Computed values

| formula | symmetry | case | theory | result |
|---|---|---|---|---|
| Ba$_{3}$BiO | Pm$\bar{3}$m | +2% (111) biaxial strain | vdW-DF3-opt1 | average DOS within approximately ±0.2 eV of the Fermi level 0.542 states/eV per atom; energy difference ΔE with respect to the unstrained lattice 5.554 meV/atom; average in-plane stress (σ$_{xx}$ + σ$_{yy}$)/2 (tensile > 0) 1.446 GPa |
| GaBSbAs | Pmm2 | - | TASK | average DOS within approximately ±0.2 eV of the Fermi level 0.012 states/eV per atom |
| TaNbPdTe$_{6}$ | Cm | - | HSEsol | average DOS within approximately ±0.2 eV of the Fermi level 0.213 states/eV per atom |
| Se | Pm-3m | - | vdW-DF3-opt1 | average DOS within approximately ±0.2 eV of the Fermi level 0.511 states/eV per atom; mean magnitude of the group velocity on the Fermi surface 15.48 10⁵ m/s |
| Ti2MnIr2PdIn2 | P-4m2 | on the lattice of Ti2MnIr2PdAl2 | DFT (PBEsol) | average DOS within approximately ±0.2 eV of the Fermi level 0.323 states/eV per atom |
| HfTi$_{3}$N$_{2}$ | P4mm | under uniaxial strain of +1.5% in the [001] direction | r2SCAN+SOC | average DOS within approximately ±0.2 eV of the Fermi level 0.452 states/eV per atom; energy difference ΔE with respect to the unstrained lattice 2.059 meV/atom; applied uniaxial stress (σ > 0 for tension) 3.230 GPa |
| Nb$_{2}$Ni$_{2}$Zn$_{3}$ | C2/m | under uniaxial strain of +1% in the [010] direction | DFT (r2SCAN) | average DOS within approximately ±0.2 eV of the Fermi level 0.621 states/eV per atom; energy difference ΔE with respect to the unstrained lattice 0.525 meV/atom; applied uniaxial stress (σ > 0 for tension) 1.332 GPa |
| BiTeSe$_{3}$ | P2$_{1}$/m | under 0.5 GPa | BEEF-vdW | average DOS within approximately ±0.2 eV of the Fermi level 0.410 states/eV per atom |
| SrAuSn$_{2}$ | Cmcm | - | optB88-vdW | average DOS within approximately ±0.2 eV of the Fermi level 0.364 states/eV per atom |
| CrPt$_{6}$Sn | P4/mmm | lattice fixed to that of CrRh$_{6}$Sn | DFT (r2SCAN) | average DOS within approximately ±0.2 eV of the Fermi level 0.905 states/eV per atom; spin polarisation near the Fermi level 48.62 %; max. atomic spin moment m$_{s}$ 2.918 μB |
| Pd$_{3}$Al | Pm$\bar{3}$m | - | LAK | average DOS within approximately ±0.2 eV of the Fermi level 0.750 states/eV per atom; mean magnitude of the group velocity on the Fermi surface 3.622 10⁵ m/s |
| IrNi$_{4}$Ag | P3m1 | - | DFT (r2SCAN) | average DOS within approximately ±0.2 eV of the Fermi level 0.880 states/eV per atom; spin polarisation near the Fermi level -53.66 %; G$_{Hill}$ 69.83 GPa; Young's modulus E in the Hill approximation 186.6 GPa; elastic stiffness constant C$_{11}$ 329.6 GPa; elastic stiffness constant C$_{12}$ 159.4 GPa |
| TiB | I4$_{1}$/amd | - | AM05 | average DOS within approximately ±0.2 eV of the Fermi level 0.561 states/eV per atom |
| In$_{3}$Ag$_{2}$Co$_{2}$Sb$_{3}$ | P3m1 | - | AM05 | average DOS within approximately ±0.2 eV of the Fermi level 0.536 states/eV per atom |
| Ti$_{3}$Al$_{7}$ | C2/m | - | SG4 | average DOS within approximately ±0.2 eV of the Fermi level 0.480 states/eV per atom |
| TaPt5 | P-62m | - | vdW-DF-cx | average DOS within approximately ±0.2 eV of the Fermi level 0.702 states/eV per atom |